- AlN(101̄0) with NH₂ singly capping each uppermost Al and H singly capping each uppermost N, at an adsorbed HF loading of 6.5 per nm², removal of one surface atom as AlF3(g), cell area 0.93 nm²: RPBE//r²SCAN+rVV10 (remark: not checked against measurements; an upper bound) removal energy at the easiest site found, with any ligands taken from the surface 2.66 eV
- an extra Ir atom in amorphous Sc2O3, charge 0, mean over cells' lowest sites: r²SCAN (remark: this method missed its lab check; a learned potential made the glass) NN distance around Ir 1.98 Å
- α-quartz SiO2 (P3221), Ga on Si's site next to Mg on Si's site, charge 0, spin 1/2, about C1 symmetry, nucleus: Mg with 4 O at 1.83 to 2.27 Å, part of the defect, 2.13 Å from the atom with the most spin: DD-PBE0 on HSE06 geometries (remark: the isotropic part lacks core polarization) ²⁵Mg isotropic hyperfine coupling constant 1.85 MHz, anisotropic ²⁵Mg hyperfine coupling constant b (A∥ = a + 2b) -0.24 MHz
- Ce-doped polar orthorhombic ZrO₂ (Pca2₁) with Ce on 12.5% of cation sites, Zr₂₈Ce₄O₆₄ SQS (one configuration), (001) film strained biaxially by -2%, collective polarization reversal with role reversal of polar and spacer layers: r²SCAN+rVV10 mean displacement of the anion sublattice relative to the cation sublattice 0.553 Å, path-averaged Z* per anion -2.03 e
- Pd in place of one Si atom 1.4 Å below the Si-terminated MnP-type RhSi(011) surface, axes b < a < c, Pd relaxes off the site: BEEF-vdW on rescaled rev-vdW-DF2 geometries (remark: the same calculation in rev-vdW-DF2 missed its lab check on pure metals) substitutional formation energy E_form (Pd supplied by solid palladium, Si removed to solid silicon) 2.19 eV, energy of the impurity at this site relative to the same kind of site 4.2 Å deep (negative means more stable here) -0.72 eV
- Cu substituting for Co at the coincidence interface of Si-terminated CoSi2(111) with N-terminated wurtzite AlN(000-1), substitution at the most compressed Co site, coverage one solute per 1.10 nm², 9 and 13 surface cells matched, relative rotation 13.9°, AlN strained 0.7% and 0.7%: r²SCAN (remark: not checked against measurements; an idealized interface, with no sites tried inside the AlN) segregation energy relative to a substitutional site in bulk CoSi₂ (negative = favorable segregation) 0.33 eV
- cubic Al₂Sc (Fd3̄m), freestanding 2.84-nm-thick (111)-oriented thin film, 25-atomic-layer slab, both surfaces Al-terminated, unrelaxed spacing of 1.64 Å to the subsurface Sc layer, T = 300 K, transport along [101̄]: RPBE on rescaled r²SCAN geometries (remark: not checked against measurements) Sharvin conductance per unit width 15.5 G₀/nm, ballistic Landauer conductance per cross-sectional area G/A 0.419 ×10¹⁵ S/m², area-normalized ballistic conductance relative to bulk 0.785, σ/σ_bulk in the constant relaxation time approximation with τ = τ_bulk 0.633
- antipolar o-Hf₀.₅Zr₀.₅O₂ (Pbca) with 6.25% Ho cation substitution compensated by 1.56% vacancies on the O sublattice, stress-free, Hf₁₅Zr₁₅Ho₂O₆₃ SQS supercell, one configuration: PBEsol (remark: not checked against measurements) smallest pseudocubic lattice constant 5.023 Å, intermediate edge length of the pseudocubic cell 5.086 Å, pseudocubic long-axis length 5.245 Å
- amorphous InGaZnO_x (In/Ga/Zn molar ratio 3/2/1), O atom (bonded to 2 In and 1 Ga; 3.29 Å from the defect) at an O vacancy holding one H (charge -1; as H on metal; the missing O was bonded to 3 In; nearest metals In at 1.9 Å, In at 2.0 Å, In at 2.4 Å, In at 3.0 Å and Ga at 3.5 Å): HSE06 on r²SCAN geometries (remark: such values missed their lab check; a learned potential made the glass; metals trap two of the electrons, and in HSE06 such forms are almost never as stable as charge +1) ¹⁷O NMR quadrupolar coupling parameter C_Q -4.65 MHz
- tetragonal SrTiO3 (I4/mcm), Ag on Ti's site, charge -2, spin 1/2, about Ci symmetry, nucleus: O with 1 Ti at 1.80 Å, 1 Ag at 2.15 Å and 3 Sr at 2.53 to 2.98 Å, 2.15 Å from the atom with the most spin, mean of 2 alike: HSE06 (remark: some of the distortion may be the host's own) isotropic hyperfine parameter a for ¹⁷O -44.7 MHz, ¹⁷O anisotropic hfi parameter (A∥ − a)/2 -11.0 MHz, oxygen-17 quadrupole coupling constant (QCC) -1.87 MHz, asymmetry of the EFG tensor 0.17, spin-up minus spin-down electron count in the atom's Voronoi cell 0.063 electrons, net s-electron spin within the atom's projector augmented-wave sphere 0.006 electrons
- cubic ZnTe (F4̄3m), cleavage along the (111) plane, complementary Zn- and Te-terminated surfaces, initial interplanar distance 2.65 Å at the cleavage plane: PBEsol on rescaled r²SCAN geometries (remark: not checked against measurements) rigid-block cohesive strength estimated at the separation of maximum traction in r2SCAN 10.2 GPa
- ZnInGaO4 (R3m), Zr on In's site, ordered model, charge +1: r²SCAN + T-matrix (remark: not checked against measurements; the defect's scattering is probably a little low; a charged defect's resonance can depend on the cell's size; the change in the bonds probably reaches beyond the atoms calculated; the real, disordered material conducts heat much less well) ν_res, lowest resonant scattering frequency of phonons, sharp or broad, from phase shifts 2.3 THz
- ordered Hf₀.₅Zr₀.₅O₂ (Pc), F–N defect pair (F_O–N_O), polar orthorhombic phase, Hf and Zr in alternate (001) planes, charge +1, spin 1/2, on the O site with 1 Hf and 2 Zr at a mean 2.11 Å and the O site with 2 Hf and 1 Zr at a mean 2.11 Å, about C1 symmetry, nucleus: Zr with 6 O at 2.03 to 2.30 Å and 1 N at 2.22 Å, 2.22 Å from the atom with the most spin: DD-PBE0 on HSE06 geometries (remark: this charge is never the stable one; the isotropic part lacks core polarization) ⁹¹Zr dipolar hyperfine term T (A∥ = a_iso + 2T) -0.61 MHz
- ZnO, N–vacancy defect pair (N_O–V_Zn), C1 geometry, q = +1: HSE06 at r²SCAN's lattice (remark: the defect's name may not fit its relaxed structure) N–O bond length at the defect 1.225 Å
- amorphous Ga2O3, H atom (neighbours Ga at 1.55 Å (which has 3 O); nearest O at 2.30 and 2.65 Å) at an O vacancy holding two H (charge 0; as two H on metals; the missing O was bonded to 3 Ga; nearest metals Ga at 1.7 Å, Ga at 2.1 Å, Ga at 2.9 Å, Ga at 3.2 Å and Ga at 3.5 Å): LAK on r²SCAN geometries (remark: such values missed their lab check, which had only other elements; a learned potential made the glass) ²H C_Q 0.077 MHz, asymmetry ηQ of the quadrupole coupling tensor 0.13
- (1̄11)-oriented β-ZrF₄ surface, ligand transfer F* + HCOOH → HCOO* + HF, which hands HCOO to a top Zr atom (originally bonded to 6 F), cell area 1.80 nm²: HSE06-D3(BJ)//r²SCAN+rVV10 (remark: r2SCAN+rVV10 missed its lab check on barriers; the barrier may be largely the molecule's release from another site; the saddle may be that of another motion) forward activation barrier starting from the adsorbed reactant 1.48 eV, ETS relative to the separated reactants 0.34 eV, reverse activation barrier relative to the adsorbed products -0.01 eV